DFT results

Within r²SCAN, a (100)-oriented surface of MnNiP [P4/nmm] (8.4 Å slab) is found to have a computed energy band gap of 0.00 eV. Within WC, Ba2TiTaO6 [Fm-3m] (remark: doubtful) is found to have a density of states N(E) averaged over approximately E_F ± 0.4 eV of 0.217 states/eV per atom. Within HSE06, CuIr3In8 [Pm-3m] is found to have a B_0 of 102 GPa. Pd2Au5Ag2 [C2/m] was studied in EAM (force field), where its V/N equals 16.3 Å³/atom. A (110)-oriented surface of Heusler ZrPd2In (9.2 Å slab) was studied in HSE06, where its E_vac − E_F equals 3.86 eV. The (110) surface of TiPd [P4/mmm] (9.9 Å film) was studied in HISS, where its density of states N(E) averaged over approximately E_F ± 0.2 eV equals 0.606 states/eV per atom. Within PBEsol, a (100)-oriented surface of KLiS [P4/nmm] (17.1 Å slab) is found to have an electron affinity (EA) of 1.55 eV. YZr11 [P6/mmm] was studied in r2SCAN+SOC, where its density of states N(E) averaged over approximately E_F ± 0.4 eV equals 1.165 states/eV per atom. Within r2SCAN-L, YPtAg2 [I4/mmm] (remark: doubtful: it includes the strain energy of another functional's geometry) is found to have an E_form of -0.57 eV/atom. Within r²SCAN, a neutral Tl interstitial in Cs2TlTiCl6 [R-3] (30-atom cell, from the pure elements) (remark: doubtful) is found to have a defect formation enthalpy ΔH_f of 1.11 eV. CePdSb2 [P4/nmm] was studied in SCAN, where its density of states N(E) averaged over approximately E_F ± 0.4 eV equals 1.560 states/eV per atom. Within PBEsol, H substituting for O (site 1 of 3) in UO3 [P212121] (1 in 24) is found to have a cell length a of 5.192 angstrom, a b-axis lattice constant of 5.469 angstrom, a lattice constant c of 7.371 angstrom, an average nearest-neighbor distance at the doped site of 2.083 angstrom and a relative change in volume per atom of -0.816 %. A Ge substitutional on Ga in Sc3GaCN [P-3m1] (substitution level 1/6) was studied in r2SCAN+D3(BJ), where its density of states N(E) averaged over approximately E_F ± 0.4 eV equals 0.483 states/eV per atom. Neutral interstitial He in La6AsP2Se3 [C2/m] (36-atom cell, μ_i = μ_i(pure element)) was studied in MACE-MPA-0 (machine-learned potential), where its defect formation enthalpy ΔH_f equals 0.58 eV. Within HSE03, a Bi substitutional on Nb (site 2 of 2) in Ca2Nb3O8 [C2/m] (substitution level 1/6) (remark: doubtful: the average over energy may be far from the value at the Fermi level itself, and can even change the other way) is found to have a density of states N(E) averaged over approximately E_F ± 0.4 eV of 0.113 states/eV per atom. An Al substitutional on N (site 1 of 2) in CoSb2-type IrN2 (substitution level 1/24) was studied in PBEsol0 (remark: doubtful: the cell isn't fully relaxed), where its computed max. energy gap near E_F equals 1.370 eV and its computed HOMO-LUMO gap equals 1.370 eV.